Simulation summary

- amorphous SiO2 surface carrying 4.1 × 10¹⁴ OH/cm², band of the C-H stretch of CH3 bonded to N (one mode per cell) at the reacting site after the step O-H* + SiMe3(NMe2) → O-SiMe2(NMe2)* + CH4, cell area 1.5 nm²: r²SCAN+rVV10 (remark: such values missed their lab check in r2SCAN+rVV10; one small patch, and a learned potential made the glass; noisy force constants; the product may have lower forms) harmonic normal-mode frequency 3062 1/cm, anharmonic wavenumber ν̃_anh (Morse approximation) 2929 1/cm, harmonic vibrational frequency upon H-to-D isotopic substitution 2265 1/cm
- otherwise H-passivated Si(001)-(2×1) surface, band of the Si-Cl stretch of Cl bonded to Si (mixed with the motion of the slab's own bonds; one mode per cell) at the reacting site before the step Cl* + H* → HCl(g) (with one atom from each of two neighbouring top atoms that aren't dimerised (SiH-Cl and GeH-H); each site atom also has an outer H), cell area 2.4 nm²: r²SCAN+rVV10 harmonic normal-mode frequency 532 1/cm, harmonic vibrational frequency upon H-to-D isotopic substitution 525 1/cm
- β-Si3N4(0001) with 6.0 NH2 and 6.0 NH per nm², band of the antisymmetric N-H stretch of NH2 bonded to Si (one mode per cell) at the reacting site before the step N-HfCl3* + NH3 → N-HfCl2(NH2)* + HCl (earlier: HfCl4 binds at N-H and loses Cl as HCl), 1.5 nm² cell: rev-vdW-DF2 (remark: such values missed their lab check in r2SCAN+rVV10) harmonic normal-mode frequency 3526 1/cm
- baddeleyite-type hafnia, complex formed by substitutional Ba on the Hf site and H at an interstitial site, charge -3, C1 symmetry, local vibrational mode: the 2nd highest of 3: RPBE at r²SCAN's lattice (remark: may depend on the cell's size and k-points) mode frequency (harmonic) 1288 1/cm